We ran PBEsol on a neutral vacancy on the indium sublattice (site 1 of 2) in ordered In0.5Ga0.5N (No. 156) (under +2.4% of biaxial strain in the (0001) plane (on the ordered crystal's own axes), 32-atom cell, from the pure elements) and found that its formation energy E_f is 6.16 eV.
When a neutral vacancy on the niobium sublattice in a sheet of NbSe2 (niobium diselenide) (36-atom cell, Nb-rich) is calculated with PBEsol (remark: doubtful), the formation energy E_f is 4.00 eV.
When a neutral Bi vacancy (4-fold site) in a sheet of Bi2OSe2 (20-atom cell, from the pure elements) is calculated with PBE, the formation energy E_f is 3.32 eV.
We ran revPBE on a neutral Ba vacancy (10-fold site) in Ba3TiMoO8 (R3m) (26-atom cell, from the pure elements) (remark: doubtful: it includes the strain energy of another functional's geometry) and found that its formation energy E_f is 8.04 eV.
We ran PET-OMAD-S+D3(BJ) (machine-learned potential) on neutral bismuth on the antimony site in a sheet of SnBiSbTe4 (28-atom cell, from the pure elements) and found that its formation energy E_f is -0.28 eV.
We ran PET-OMat-S (machine-learned potential) on a neutral vacancy on the titanium sublattice (site 1 of 2) in Ba2SrTi3O9 (No. 6) (30-atom cell, from the pure elements) and found that its formation energy E_f is 14.07 eV.
We ran r2SCAN on a neutral native carbon interstitial in W2CSi (No. 194) (32-atom cell, from the pure elements) (remark: doubtful: the cells may differ in a second way, such as a distortion that only some of them made, so their differences needn't come from the stated change) and found that its formation energy E_f is 0.56 eV.
When a neutral P-on-As antisite (next to 1 Al and 3 In) in In4Al3P5As2 (Cm) (42-atom cell, from the pure elements) is calculated with PBEsol, the formation energy E_f is -0.21 eV.
We ran PET-MAD-S 1.6 (machine-learned potential) on a neutral vacancy on the carbon sublattice (site 1 of 2) in ordered Ge0.5Si4.5C (No. 1) (24-atom cell, from the pure elements) and found that its formation energy E_f is 0.86 eV.
When a neutral vacancy on the zinc sublattice in ordered Cd0.5Zn0.5Te (No. 160) (28-atom cell, from the pure elements) is calculated with PBE, the formation energy E_f is 2.36 eV.
We ran MACE-MPA-0 (machine-learned potential) on a neutral vacancy on the oxygen sublattice in delafossite copper scandium oxide (No. 166) (28-atom cell, from the pure elements) and found that its formation energy E_f is 5.15 eV.
When a neutral S vacancy (site 3 of 3) in HfMoS3Te (P3m1) (24-atom cell, from the pure elements) is calculated with PET-OMat-S (machine-learned potential) (remark: doubtful: it includes the strain energy of another functional's geometry), the formation energy E_f is 3.20 eV.
We ran r2SCAN on neutral tin on the cadmium site in CdSnF6 (No. 148) (32-atom cell, from the pure elements) (remark: doubtful: it includes the strain energy of another functional's geometry) and found that its formation energy E_f is 0.46 eV.
When a neutral vacancy on the selenium sublattice in PbZnSeTe (No. 160) (28-atom cell, from the pure elements) is calculated with PET-MAD-S 1.6+D3(BJ) (machine-learned potential), the formation energy E_f is 1.96 eV.
When a neutral vacancy on the zirconium sublattice in rock-salt zirconium nitride (32-atom cell, Zr-rich) is calculated with MACE-MPA-0 (machine-learned potential), the formation energy E_f is 2.90 eV.
We ran PBE on a neutral N vacancy (site 2 of 6) in Sc2InAl3N6 (Amm2) (24-atom cell, from the pure elements) and found that its formation energy E_f is 2.13 eV.
We ran MACE-MPA-0 (machine-learned potential) on a neutral O vacancy (site 4 of 4) in HfZr2TiO8 (Cmm2) (24-atom cell, from the pure elements) and found that its formation energy E_f is 5.55 eV.
When neutral lead on the selenium site in Pb3S2Se (No. 164) (36-atom cell, from the pure elements) is calculated with PBEsol (remark: doubtful), the formation energy E_f is 2.89 eV.
When a neutral native nitrogen interstitial in wurtzite aluminum nitride (No. 186) (under -0.5% of biaxial strain in the (0001) plane, 36-atom cell, N-rich) is calculated with PBEsol+D3 (remark: doubtful: it includes the strain energy of another functional's geometry), the formation energy E_f is 4.42 eV.
When a neutral vacancy on the carbon sublattice (site 1 of 4) in NbSi3C4 (No. 156) (32-atom cell, from the pure elements) is calculated with PBEsol (remark: doubtful: it includes the strain energy of another functional's geometry), the formation energy E_f is 2.88 eV.
We ran r2SCAN on a neutral vacancy on the gallium sublattice in GaAs (gallium arsenide) (No. 166) (28-atom cell, As-rich) and found that its formation energy E_f is 1.93 eV.
When a neutral vacancy on the antimony sublattice in In2GaAs2Sb (No. 156) (24-atom cell, from the pure elements) is calculated with PBE+D3(BJ), the formation energy E_f is 1.30 eV.
We ran PBE on a neutral Ta-on-W antisite (site 1 of 2) in TaW2MoSe8 (Pmm2) (24-atom cell, from the pure elements) (remark: doubtful: it includes the strain energy of another functional's geometry) and found that its formation energy E_f is -0.70 eV.
We ran PET-OMat-S (machine-learned potential) on neutral gallium on the tellurium site (site 2 of 2) in ordered GaTe0.5Se0.5 (No. 156) (32-atom cell, from the pure elements) (remark: doubtful: it includes the strain energy of another functional's geometry) and found that its formation energy E_f is 2.00 eV.